DFT results

Formula, Space group, System, Functional, Remark, Segregation energy per Ag atom from the bulk to the relaxed fracture surface (negative for an embrittler) [eV], "Change in relaxed work of separation ΔW_sep/W_sep,0 relative to the pure crystal [%]"
Mo, #229, "cleavage along a (100) plane doped with Ag at Mo sites, Ag areal density 2.52 nm⁻², i.e. 1 per 4 in-plane primitive cells, uncharged cell, interlayer spacing 1.58 Å at the cut", RPBE on rescaled r2SCAN geometries, the same calculation in r2SCAN missed its lab check; may be of another magnetic state, -2.83, -18.9